With TPSS, we obtain for As2 Mg1 O6 (P-31m) (-0.8% uniaxial deformation along [11-20]) a volume of 10.2 Å³ per atom.